Computed values

| compound | space group | system | functional | result | observed |
|---|---|---|---|---|---|
| zinc monoselenide | - | - | r2SCAN | cell parameter a 5.665 Å; ρ 5.274 g/cm³; mean distance to the closest neighbouring atom 2.453 Å; mean Zn–neighbor distance (4 nearest neighbors) 2.453 Å | a = 5.667 Å (cubic), density 5.3 g/cm³ (zincblende, 300 K) |
| orthorhombic InGaB2N4 | Amm2, no. 38 | under uniaxial strain of +1.2% in the [010] direction | r2SCAN+D3(BJ)-ATM | volume 9.3 Å3/atom | - |